First-principles data

Mn8Al7As in Cmmm, middle pair | r2SCAN | shortest As···As pair distance d_min: 4.362 Å